Calculated properties

crystal & space group & method & magnon bandwidth by linear response [meV] & Curie-Weiss temperature by linear response [K] & magnon speed by linear response [km/s] \\
\hline
Ba1 Fe1 N1 O1 & P3$_1$, #144 & r2SCAN linear response & 281 & -2070 & 97.6 \\